{"compound": "YNbO4", "space_group": "P2/c", "system": "-2.4% uniaxial strain along [100]", "method": "GGA-PBEsol", "E(ε) − E(0) [meV per atom]": 5.191, "uniaxial stress σ (positive in tension) [GPa]": -5.694}